Ag3Sn(001) on a rubidium chloride (100) substrate by r2SCAN+rVV10 → d_min (film–substrate) 2.96 Å, interface dipole (ID) 1.18 eV
crystalline HfNbC2/a-Al2O3, with 2 O/nm² at the interface by r2SCAN with HSE06 band edges (remark: a learned potential made the glass; doubtful) → hole injection barrier 2.68 eV
cubic copper(I) iodide (110) on a cubic cadmium selenide (110) substrate, lattice match 2 by r2SCAN+rVV10 → work of separation 0.22 J m-2, closest approach of atoms across the junction 2.40 Å, interfacial dipole step Δ_dip -0.09 eV
interface between lanthanum monosilicide and silicon(001), with Te segregated at the interface by r²SCAN → interfacial energy per unit area (γ_int) 0.45 J m-2
interface between platinum silicide and silicon(110), with Se segregated at the interface by r²SCAN → interfacial energy per unit area (γ_int) 0.62 J m-2
P42/mcm AgTaF6(110) on Pm-3m SrTiO3(110) by r2SCAN+rVV10 with HSE06 band edges → valence band offset ΔEv (positive if lower in SrTiO3) -0.44 eV, conduction band offset ΔEc (positive if lower in SrTiO3) 1.42 eV
film of a-Al0.9La0.1O1.5 on gallium nitride by dielectric-dependent PBE0 (remark: a learned potential made the glass) → calculated dielectric film band gap (Eg) 7.063 eV
magnesium germanium phosphide (001)/rhombohedral barium titanate (11-20) junction by r2SCAN+rVV10 with HSE06 band edges → valence band offset ΔEv (positive if lower in BaTiO3) 2.72 eV, conduction band offset ΔEc (positive if lower in BaTiO3) 1.14 eV